DFT results

CaAl2O4 (P21/m) / HSE06 / calculated band gap Eg: 6.90 eV
Ti3Mo2Pt(110) slab (No. 123), 6.7 Å thick / HSE06 / calculated band gap Eg: 0.00 eV